With DFT (PBEsol), we obtain for HfZr2S2Te3Se (Cm) (remark: doubtful: it includes the strain energy of another functional's geometry) a formation energy per atom of -1.2 eV per atom.